| crystal | symmetry | functional | result |
|---|---|---|---|
| Sr3Mn2NbO9 | P-3m1 | r2SCAN+U | mean atoms-in-molecules (AIM) basin volume for Sr 15.5 Å3; mean atoms-in-molecules (AIM) basin volume for Mn 7.0 Å3; mean atoms-in-molecules (AIM) basin volume for Nb 8.6 Å3; mean atoms-in-molecules (AIM) basin volume for O 12.3 Å3 |
| tetragonal La2CoO4 | I4/mmm | r2SCAN+U | modulus of rigidity (G) 71.7 GPa; E 186 GPa; Poisson's ratio (μ) 0.30; mass per unit volume 6.94 g/cm^3; bulk modulus B 153 GPa; universal anisotropy index (5G_V/GR + KV/KR − 6) 0.24 |